DFT results

Crystal & Space group & Case & Functional & Atomic volume [Å³/atom] \\
\hline
Na2Ga2SSe3 & C2 & - & AM05 & 25.7 \\
CdHgSTe & Pmm2 & - & SOGGA & 29.1 \\
YLu$_3$Sb$_2$Se$_2$ & #8 & - & PBEsol & 24.6 \\
IGZO (InGaZnO$_4$) & #160 & -2% uniaxial strain along [0001] & r2SCAN+D4 & 11.5 \\
Y4NS3 & Cmmm & - & r2SCAN & 19.6 \\
CdGaSn$_2$ & #123 & - & PBEsol & 23.2 \\
ScW5 & P2/m & - & PET-MAD-S 1.6 (machine-learned potential) & 16.5 \\
Ti4AuInC2 & P-6m2 & - & BEEF-vdW & 14.7 \\
SrAuIn2Ge & I4mm & - & r2SCAN & 24.6 \\
Ta2NbAu6 & R-3m & - & PET-MAD-S 1.6 (machine-learned potential) & 17.1 \\
Sc$_7$Ti & #187 & - & PET-OMAD-S (machine-learned potential) & 22.5 \\
CaNbNO2 & P4mm & - & PBEsol & 13.4 \\